First-principles data

scheelite calcium tungsten oxide; HSE06 hybrid DFT; calculated band gap 5.74 eV